compound & space group & case & functional & remark & result \\
\hline
aluminum nitride & - & aluminum-on-nitrogen antisite defect ($\mathrm{Al_{N}}$), charge 0, spin 1, about C3v symmetry, nucleus: N with 4 Al at 1.85 to 1.90 Å, 3.1 Å from the atom with the most spin, mean of 3 alike & r²SCAN on HSE06 geometries & - & ¹⁴N nuclear quadrupole coupling constant -0.85 MHz; spin density integrated over the atom's Voronoi cell 0.016 electrons \\
beta-silicon nitride & P6$_{3}$/m, No. 176 & substitutional phosphorus on the nitrogen site ($\mathrm{P_{N}}$), charge -1, spin 1/2, on the N site with 3 Si at a mean 1.74 Å, about C1 symmetry, nucleus: N with 3 Si at 1.70 to 1.75 Å, 1.75 Å from the atom with the most spin & HSE06 & this charge is never the stable one; the sign means little, as η is near 1 & ¹⁴N nuclear quadrupole coupling constant -1.41 MHz; quadrupole asymmetry parameter 0.90 \\
gallium(III) nitride & - & oxygen–fluorine complex ($\mathrm{O_{N}}$–$\mathrm{F_{i}}$), charge +1, spin 1/2, about C1 symmetry, nucleus: N with 4 Ga at 1.93 to 1.96 Å, 2.77 Å from the atom with the most spin & r²SCAN on HSE06 geometries & this charge is never the stable one & ¹⁴N nuclear quadrupole coupling constant 0.21 MHz; spin density integrated over the atom's Voronoi cell 0.079 electrons \\
disilicon dinitride oxide & Cmc2$_{1}$, No. 36 & substitutional iron on the silicon site ($\mathrm{Fe_{Si}}$), charge 0, spin 2, about C1 symmetry, nucleus: N with 2 Si at 1.73 Å and 1 Fe at 1.81 Å, 1.81 Å from the atom with the most spin & r²SCAN on HSE06 geometries & the sign means little, as η is near 1 & ¹⁴N nuclear quadrupole coupling constant 1.33 MHz \\
silicon & - & carbon–nitrogen complex ($\mathrm{C_{Si}}$–$\mathrm{N_{i}}$), charge 0, spin 1/2, about C1 symmetry, nucleus: N with 3 Si at 1.73 to 1.79 Å, part of the defect, 1.73 Å from the atom with the most spin & r²SCAN on HSE06 geometries & - & ¹⁴N nuclear quadrupole coupling constant -2.42 MHz; spin density integrated over the atom's Voronoi cell 0.022 electrons \\
h-boron nitride & P6$_{3}$/mmc, No. 194 & hydrogen–hydrogen complex ($\mathrm{H_{i}}$–$\mathrm{H_{i}}$), at the measured lattice, charge +1, spin 1/2, about Cs symmetry, nucleus: N with 3 B at 1.44 to 1.46 Å, 2.16 Å from the atom with the most spin, mean of 2 alike & r²SCAN on HSE06 geometries & this charge is never the stable one & ¹⁴N nuclear quadrupole coupling constant 0.80 MHz; spin density integrated over the atom's Voronoi cell 0.146 electrons \\